DFT results

formula, symmetry, system, method, remark, result
LiTlCl4, C2/m, "sheet, 2 layers", r2SCAN+D4, -, ionization energy 8.43 eV
HfAuZn₄ intermetallic, "P6/mmm, hexagonal", -, PET-MAD-S 1.6 (machine-learned potential), -, V/N 15.6 Å³ per atom
Y₈Ge₅Sn, "I4̄, tetragonal", "neutral antisite tin on the germanium sublattice (site 1 of 2), 28-atom cell, from the pure elements", BEEF-vdW, doubtful: it includes the strain energy of another functional's geometry, energy of formation 0.51 eV
Hf₂Ge (hafnium germanide), "I4/mcm, tetragonal", "(101) face, 8.2 Å film", DFT-LDA, -, work function 3.56 eV